{"compound": "orthorhombic CaY2HfSe6", "space_group": "Fdd2", "method": "r2SCAN+rVV10", "surface selenium vacancy formation energy [eV]": 3.70}
{"compound": "Lu2Se3", "space_group": "R-3m", "system": "element: Se", "method": "r2SCAN+D4", "surface selenium vacancy formation energy [eV]": 4.52}
{"compound": "beta-gallium monoselenide", "system": "element: Se", "method": "r2SCAN+rVV10", "surface selenium vacancy formation energy [eV]": 3.24}
{"compound": "rhombohedral Sc2Se3 (scandium sesquiselenide)", "space_group": "R-3m", "system": "element: Se", "method": "r2SCAN+rVV10", "surface selenium vacancy formation energy [eV]": 4.02}